First-principles data

Within LAK, FeNiB [Fmmm] is found to have a net magnetic moment μ of 0.89 μ_B/atom. the (010) RhCo surface [Amm2] (3.7 Å film) was studied in GGA-PBEsol, where its net magnetic moment μ equals 1.35 μ_B/atom.